{"formula": "amorphous SiO2 with 4.1 OH per nm²", "case": "reaction O-H* + O-TiI3* → (O)2TiI2* + HI (later ligand exchange; following O-H* + TiI4 → O-TiI3* + HI; the grafted Ti is bonded to one O and one OH of the surface), 1.45 nm² cell", "xc": "transition-state theory on r2SCAN+rVV10", "remark": "this method missed its lab check on barriers; one patch of a glass that a learned potential made", "log10 of k in 1/s for the activated step at a temperature of 100 °C": 6.5, "log10 of k in 1/s for the activated step at a temperature of 200 °C": 7.6, "log10 of k in 1/s for the activated step at a temperature of 300 °C": 8.4, "log10 of k in 1/s for the activated step at a temperature of 400 °C": 8.9}
{"formula": "dissociation of adsorbed AlH₂I into AlH₂* and I* on Al-terminated Ni₂Al₃(101̄1)", "xc": "harmonic transition-state theory on r2SCAN+rVV10//rev-vdW-DF2", "remark": "the same calculation in rev-vdW-DF2 missed its lab check on barriers", "log10 of the rate constant of the forward reaction in s⁻¹ at 200 °C": 11.0, "log10 of the rate constant of the forward reaction in s⁻¹ at 300 °C": 11.3, "log10 of the rate constant of the forward reaction in s⁻¹ at 400 °C": 11.5, "log10 of the reverse reaction rate per site in s⁻¹ at unit coverages and 300 °C": 9.0, "log10 of the reaction probability per incident gas molecule at 300 °C": 0.0}
{"formula": "rearranged form of amorphous InGaZnO4 with OH, then modified (OH replaced by F: 6.9 per nm²)", "case": "recoil ejection of GaF from the surface, kick along the outward normal to the group GaF as a whole with ligands that it shared with its neighbours, which has 3 Ga-O, 1 Ga-F and 1 F-In bonds to the surface and whose Ga lies 1.70 Å below the highest atom, 1.16 nm² cell at 0 K, one trajectory after a recoil of 14.17 eV, the departing fragment being the kicked atoms with any ligands that hung on them, less any that have broken away", "xc": "r2SCAN molecular dynamics", "remark": "a learned potential made the glass", "KE_⊥ of the departing fragment at 9.58 fs [eV]": 12.12, "KE_⊥ of the departing fragment at 20.52 fs [eV]": 9.08, "KE_⊥ of the departing fragment at 32.73 fs [eV]": 7.12, "KE_⊥ of the departing fragment at 46.6 fs [eV]": 5.74, "KE_⊥ of the departing fragment at 61.71 fs [eV]": 4.92, "KE_⊥ of the departing fragment at 78.16 fs [eV]": 3.69}
{"formula": "a Ge vacancy near the interface of pseudomorphic Ge on Si(001)", "case": "5.1 Å into the Ge from interface 1, at a site bonded to 4 Ge", "xc": "HSE06", "remark": "one site in one model; this method missed its lab check", "U_eff (q = -1) [eV]": 0.21}
{"formula": "m-zirconium oxide", "case": "V_O-Ti_Zr, charge +1, spin 1/2, on the O site with 3 Zr at a mean 2.09 Å, about C1 symmetry, nucleus: O with 1 Ti at 1.95 Å and 2 Zr at 2.11 to 2.17 Å, 1.95 Å from the atom with the most spin", "xc": "HSE06", "remark": "the sign means little, as η is near 1", "quadrupolar coupling constant χ of oxygen-17 [MHz]": -1.27, "EFG asymmetry (V_xx − V_yy)/V_zz": 0.95}
{"formula": "Nb on W's site beside C on S's site in free-standing monolayer 2H-WS₂", "xc": "dielectric-dependent range-separated hybrid r2SCAN", "stable charge state at midgap Fermi level [e]": -1, "q_max (stable charge states) [e]": 1, "lowest accessible stable charge state q [e]": -2}
{"formula": "H-saturated Si(100)-2×1 (two H per dimer, one on each Si)", "case": "band of the bend of CH bonded to two C (mixed with the C-C stretch of CH bonded to two C; bend of CH bonded to two C and Si; the 4th highest in wavenumber of 7 such; one mode per cell) at the reacting site after the step Si-H* + CoCp2 → Si-C5H5* + CoH(C5H5), 1.2 nm² surface cell", "xc": "rev-vdW-DF2", "remark": "the product may have lower forms", "wave number (harmonic) [1/cm]": 953}
{"formula": "amorphous Ga-Zn oxide (Ga:Zn = 5:1)", "case": "O atom (bonded to 2 Ga and 1 Zn; 2.87 Å from the defect) at an O vacancy holding one H (charge -1; as H on metal; the missing O was bonded to 3 Ga; nearest metals Ga at 1.6 Å, Ga at 1.7 Å, Ga at 2.2 Å, Ga at 3.2 Å and Ga at 3.3 Å)", "xc": "r2SCAN", "remark": "not checked against measurements; a learned potential made the glass; metals trap two of the electrons; without the cell's charged background, about 0.2 eV higher per unit of positive charge; with the core hole its sign may differ", "O 1s BE shift (initial state only) vs. mean O BE of the defect-free film [eV]": -0.27, "O 1s binding energy shift without final-state effects, relative to the same atom in the absence of the defect [eV]": -0.11}